Simulation summary

thallium pentaphosphide [Pmc2_1], selenium substitutional on phosphorus (site 4 of 8), on 1 of 20 sublattice sites
functional: DFT-PBEsol
calculated ε(lowest unoccupied) − ε(highest occupied): 0.000 eV

Ca2NiO4 [Fd-3m]
functional: hybrid DFT (HSE06)
magnetic moment: 0.57 Bohr magnetons per atom

tin arsenide [I4mm]
functional: DFT-PBEsol
DOS near EF (about ±0.2 eV): 0.278 states/eV per atom
Fermi velocity averaged over the Fermi surface: 13.12 10⁵ m/s

Rb3CoH6 [Fm-3m], (110) surface plane, film 6.0 angstroms in thickness
functional: hybrid DFT (HSE06)
surface energy per unit area: 0.30 J m-2

CaB2S4 [Cc], neutral B vacancy (3-fold site), 42-atom cell, from the pure elements
functional: DFT (r2SCAN)
defect formation enthalpy ΔHf: 2.56 eV

Ca6NiAs2 [P-62m], (10-10) surface plane, film 20.4 angstroms in thickness
functional: DFT-PBEsol
surface energy per unit area: 0.53 J m-2

Mg3HgTe4 [P-43m], Ga substituting for Hg, 1 in 4
functional: Hartree-Fock
net spin magnetisation per cell: 1 μB
maximum spin magnetic moment on a single atom: 0.282 μB

Ag2H2F5 [Immm], (010) surface, 9.6 Å film
functional: optPBE-vdW
remark: doubtful: it includes the strain energy of another functional's geometry
surface energy per unit area: 0.25 J m-2

hilgardite-1A (Ca2H2B5O10Cl) [P1], neutral hydrogen vacancy (site 1 of 2), 40-site supercell
functional: DFT (r2SCAN)
average outward displacement of the defect's nearest neighbors: -0.220 Å
maximum change in position of a host atom: 0.803 Å

Ta3GeSi5 [C2]
functional: DFT (r2SCAN)
smallest interatomic separation: 2.532 Å

Co2PdNi [P-6m2], (11-20) surface plane, film 3.8 angstroms in thickness
functional: DFT (r2SCAN)
calculated Eg: 0.00 eV

γ2-Cr5Al8, molybdenum substitutional on chromium (next to 3 Al and 9 Cr), on 1 of 10 sublattice sites
functional: DFT (r2SCAN)
remark: doubtful
DOS near EF (about ±0.4 eV): 0.579 states/eV per atom
spin polarisation in the vicinity of the Fermi level: -7.96 %
net spin magnetisation per cell: 6.595 μB
maximum spin magnetic moment on a single atom: 2.749 μB

Sr8SnPbO12 [R-3]
functional: DFT (LDA)
formation energy per atom: -2.73 eV per atom

Cu2ZnGeTe4 [I-42m], chromium substitutional on zinc, on 1 of 4 sublattice sites
functional: DFT (r2SCAN)
a-axis lattice constant: 6.046 Å
lattice constant c: 11.95 Å
average distance from the dopant site to its 4 nearest neighbors: 2.696 Å
relative change in volume per atom: 0.337 %

CsKSiH6 [F-43m], (110) surface plane, film 11.4 angstroms in thickness
functional: hybrid DFT (HSE06)
distance between the top and bottom atomic planes of the slab: 10.72 Å
smallest interatomic separation: 1.585 Å

vacancy-ordered double perovskite rubidium hexabromotitanate(IV), antimony substitutional on titanium, on 1 of 4 sublattice sites
functional: MACE-MPA-0 (machine-learned potential)
energy of substitution: 3.38 eV

Fe5Ga [Cmmm], (100) surface plane, film 7.8 angstroms in thickness
functional: MACE-MPA-0 (machine-learned potential)
surface energy per unit area: 2.16 J m-2

RuPt8 [I4/mmm], (110) surface plane, film 5.9 angstroms in thickness
functional: r²SCAN+SOC
electron work function: 5.57 eV

Ga4NPAs2 [Pmm2], Sb substituting for P, 1 in 4
functional: DFT-PBEsol
energy of substitution: 0.79 eV

Y2S2Te [Immm]
functional: DFT-PBEsol
B0: 50 GPa

Y2FeIn8 [Cmmm]
functional: PBEsol+DMFT
remark: not the ground state
largest lasting magnetic moment of any d shell in the paramagnetic regime: 0.832 μB
largest instantaneous d-shell magnetic moment: 1.911 μB

YTiF6 [Fm-3m]
functional: DFT-PBEsol
formation energy per atom: -3.69 eV per atom

WB [C2/c], Se substituting for B, 1 in 14
functional: SevenNet-l3i5 (machine-learned potential)
energy of substitution: 3.77 eV

scheelite-type LuVO4 [I41/a], (101) surface, 4.5 Å film
functional: hybrid DFT (HSE06)
conduction band minimum below the vacuum level: 2.88 eV